Calculations on barium titanium oxide (BaTiO3) (#99) (tetragonal perovskite structure, in shear on (010) along [100], other stresses relaxed) with r2SCAN (remark: in r2SCAN the structure is unstable, or nearly so, even before it's strained; past the peak, where the crystal may have given way) yield a distance between the Ba-O neighbours that the load stretches most (at 23.2% shear strain) of 3.126 Å.